Calculated properties

compound	symmetry	functional	minimum boron–fluorine bond distance d_min [angstrom]	minimum manganese–fluorine bond distance d_min [angstrom]	minimum manganese–indium bond distance d_min [angstrom]
MnIn(BF4)2	P-3m1	r²SCAN+U	1.38	2.26	3.13